Crystal	System	Theory	Remark	Result
adsorbed NH₃ + adsorbed O → adsorbed NH₂ + adsorbed OH on Si-terminated CoSi₂(111)	-	harmonic transition-state theory on RPBE//rev-vdW-DF2	-	log10 of the backward rate constant in s⁻¹ (300 °C, per site at unit coverages) 8.3
SiHOC(CH₃)(CHC(CH₃)(O))(ads) → SiOC(CH₃)(CHC(CH₃)(O))(ads) + H(ads) on Rh(211)	-	harmonic transition-state theory on optB88-vdW//rev-vdW-DF2	the same calculation in rev-vdW-DF2 missed its lab check on barriers	log10 of the backward rate constant in s⁻¹ (300 °C, per site at unit coverages) 4.8
reaction Ru(acac)* → Ru* + acac* on Ru(10-11)	acac: acetylacetonate	harmonic transition-state theory on optB88-vdW//rev-vdW-DF2	the same calculation in rev-vdW-DF2 missed its lab check on barriers; the barrier may be too low, as DFT didn't follow the whole path	log10 of the backward rate constant in s⁻¹ (300 °C, per site at unit coverages) 5.7
elementary step SiI₃N(C(CH₃)(NCH₃))(CH₃)* → SiI₃* + Me-amd* on the silicon-terminated (111) surface of NiSi₂	Me-amd: N,N'-dimethylacetamidinate	harmonic transition-state theory on optB88-vdW//rev-vdW-DF2	the same calculation in rev-vdW-DF2 missed its lab check on barriers; only an estimate, as no saddle converged	log10 of the backward rate constant in s⁻¹ (300 °C, per site at unit coverages) -0.5; log10 of the reaction probability per collision from the gas (300 °C) -0.4
the reaction CH3CH2OH* + F* → CH3CH2O* + HF* on Mo(110) precovered with 10.7 F per nm²	1.12 nm² cell	harmonic transition-state theory on r²SCAN+rVV10//rev-vdW-DF2	the same calculation in rev-vdW-DF2 missed its lab check on clean surfaces' barriers; an adsorbed state may be short-lived; the layer has a lower arrangement that the search missed	log10 of the backward rate constant in s⁻¹ (300 °C, per site at unit coverages) 6.8
decomposition of adsorbed CCCC to adsorbed CCC and adsorbed atomic carbon on Al/Sc-terminated Al₃Sc(111)	-	harmonic transition-state theory on optB88-vdW//rev-vdW-DF2	the same calculation in rev-vdW-DF2 missed its lab check on barriers; an adsorbed atom has sunk below the surface	log10 of the backward rate constant in s⁻¹ (300 °C, per site at unit coverages) -4.2
surface reaction AlH(CH₃)₂I(ads) + TiI₃(ads) → Ti(CH₃)I₃(ads) + AlH(CH₃)I(ads) on Al-terminated Al₃Ti(110)	-	harmonic transition-state theory on rev-vdW-DF2	this method missed its lab check on barriers	log10 of the backward rate constant in s⁻¹ (300 °C, per site at unit coverages) 6.4
SiI₃_ad → SiI₂_ad + I_ad on TiSi₂(021) (C49 phase, Si termination, axes b > c > a)	-	harmonic transition-state theory on RPBE//rev-vdW-DF2	an adsorbate has partly split; the surface itself rearranges; DFT didn't follow the whole path; the saddle is mainly another motion than the bond's breaking	log10 of the backward rate constant in s⁻¹ (300 °C, per site at unit coverages) 5.2
Si₃H₈* → SiH₃SiH₂SiH₂* + H* on the Si-terminated Mo₃Si(110) surface	-	harmonic transition-state theory on RPBE//rev-vdW-DF2	an adsorbate has partly split; it probably has a faster way to split	log10 of the backward rate constant in s⁻¹ (300 °C, per site at unit coverages) 11.6
elementary step SiI₂(CH₃)₂* + * → SiI(CH₃)₂* + I* on Cu(111)	-	harmonic transition-state theory on RPBE//rev-vdW-DF2	an adsorbate has partly split	log10 of the backward rate constant in s⁻¹ (300 °C, per site at unit coverages) -1.2
the reaction CHOH* → HCO* + H* on Mo/N-terminated β-Mo2N(001)	-	harmonic transition-state theory on RPBE//rev-vdW-DF2	-	log10 of the backward rate constant in s⁻¹ (300 °C, per site at unit coverages) -1.8
the reaction SiHI3* → SiI3* + H* on Si-terminated tetragonal MoSi2(112)	-	harmonic transition-state theory on r²SCAN+rVV10//rev-vdW-DF2	the same calculation in rev-vdW-DF2 missed its lab check on barriers; further bonds break past the saddle	log10 of the backward rate constant in s⁻¹ (300 °C, per site at unit coverages) -1.8; log10 of the reaction probability per collision from the gas (300 °C) -0.2